Simulation summary

NaAg2SbTe4 (space group I-42m) | GGA-PBEsol | lattice parameter a: 6.823 Å | lattice constant c: 11.72 Å | mass density: 5.302 g/cm3 | average nearest-neighbor distance: 2.785 Å
trigonal CdAs2O6 (cadmium metaarsenate) (space group P-31m), +1.5% biaxial strain in the (0001) plane, other dimensions held | GGA-PBEsol (remark: without LO-TO splitting) | top zone-centre optical mode: 704 1/cm
rhombohedral CGe4PbSi4 (space group R3m), at 3 GPa | vdW-DF2 | electronic DOS in a window of about ±0.2 eV centered on the Fermi energy: 0.250 states/eV per atom
L12 AgCu3 | GGA-PBEsol (remark: without LO-TO splitting) | top zone-centre optical mode: 233 1/cm